Computed values

* VGe<sub>3</sub> (Pm-3n, #223): PBEsol mean atomic volume 15.7 Å^3/atom